{"formula": "amorphous SiO₂ surface with an OH density of 4.1 nm⁻²", "case": "reaction O-SiH2(NEt2)* + H2O → O-SiH2(OH)* + HNEt2 (co-reactant's ligand exchange; following O-H* + SiH2(NEt2)2 → O-SiH2(NEt2)* + HNEt2; the grafted Si is bonded to one O of the surface), 1.45 nm² supercell", "xc": "HSE06-D3(BJ)//r2SCAN+rVV10", "remark": "not checked against measurements; one patch of a glass that a learned potential made", "adsorption energy before reaction, E(adsorbed) − E(separated) [eV]": -0.40, "energy of the separated products relative to the separated reactants [eV]": -0.22}
{"formula": "Ni(CO)₄* on Al/Ni-terminated NiAl(110) precovered with 3.2 CH₃/nm²", "case": "supercell area of 0.94 nm²", "xc": "r2SCAN+rVV10//rev-vdW-DF2", "remark": "the same calculation in rev-vdW-DF2 missed its lab check on clean surfaces; it may split as it lands", "binding energy to the surface (negative if bound) [eV]": -2.28}